SrIrSi2Ge (space group Fmm2) | PET-MAD-S 1.6 (machine-learned potential) | ΔH_mix relative to SrIrGe3 (I4mm) and SrIrSi3 (I4mm) -13.05 meV per atom